Calculated properties

At the PBEsol level, a free-standing 0.39 nm thick (100) film of cubic Pt (Fm-3m) (thickness of 2 atomic planes) (remark: not checked against measurements) shows an energy ΔE above the bulk crystalline phase (T = 0 K) of 1.076 eV per atom and a surface excess energy based on nominal area at 0 K of 2.25 J/m^2.
According to PBEsol, a free-standing 0.61 nm diameter [2-1-10] nanowire of Co (P63/mmc) (7 atoms per repeat) (remark: not checked against measurements) has an energy ΔE above the bulk crystalline phase (T = 0 K) of 1.297 eV per atom and a surface excess energy based on nominal area at 0 K of 3.08 J/m^2.
According to PBEsol on rescaled r2SCAN geometries, a free-standing 1.18 nm diameter [111] nanowire of cubic AlPt (P2_13) (Al32Pt32 per period, 64 atoms in total) (remark: not checked against measurements) has an energy ΔE above the bulk crystalline phase (T = 0 K) of 0.664 eV per atom and a surface excess energy based on nominal area at 0 K of 2.18 J/m^2.
According to r2SCAN, a free-standing 1.28 nm diameter [001] nanowire of WSi2 (I4/mmm) (75 atoms per repeat, as W25Si50) (remark: not checked against measurements) has an energy ΔE above the bulk crystalline phase (T = 0 K) of 0.668 eV per atom and a surface excess energy based on nominal area at 0 K of 2.55 J/m^2.
According to PBEsol on rescaled r2SCAN geometries, a free-standing 3 nm thick (111) film of cubic Mo (Im-3m) (thickness of 33 atomic planes) (remark: not checked against measurements) has an energy ΔE above the bulk crystalline phase (T = 0 K) of 0.215 eV per atom and a surface excess energy based on nominal area at 0 K of 3.36 J/m^2.
According to PBEsol on rescaled r2SCAN geometries, a free-standing 1.73 nm diameter [100] nanowire of cubic ScAl3 (Pm-3m) (Al42Sc14 per period, 56 atoms in total) (remark: not checked against measurements) has an energy ΔE above the bulk crystalline phase (T = 0 K) of 0.417 eV per atom and a surface excess energy based on nominal area at 0 K of 1.70 J/m^2.
At the PBEsol on rescaled r2SCAN geometries level, a free-standing 1.12 nm thick (101) film of CuAl2 (I4/mcm) (18 atomic layers, both faces Al-terminated and cut 0.34 Å above the next Cu layer) (remark: not checked against measurements; partly reconstructed from the ideal cut) shows an energy ΔE above the bulk crystalline phase (T = 0 K) of 0.213 eV per atom and a surface excess energy based on nominal area at 0 K of 1.33 J/m^2.
According to RPBE on rescaled r2SCAN geometries, a free-standing 1.73 nm diameter [111] nanowire of cubic Nb (Im-3m) (37 atoms per unit cell) (remark: not checked against measurements) has an energy ΔE above the bulk crystalline phase (T = 0 K) of 0.534 eV per atom and a surface excess energy based on nominal area at 0 K of 2.00 J/m^2.